Calculated properties

r2SCAN run on TiTc2Te (Fm-3m) finished: atomic volume = 15.5 Å³/atom
r2SCAN run on Li2Pt3P (P4132) finished: atomic volume = 15.0 Å³/atom